Computed values

## YAu<sub>2</sub> in I4/mmm, tetragonal, (001) face, slab thickness = 4.5 Å
r2SCAN meta-GGA results
surface energy γ: 1.16 J m-2

## Ru<sub>2</sub>Ir<sub>3</sub>Zn in P4/mmm, tetragonal, (110) face, slab thickness = 3.8 Å
DFT (PBEsol) results
work function: 5.24 eV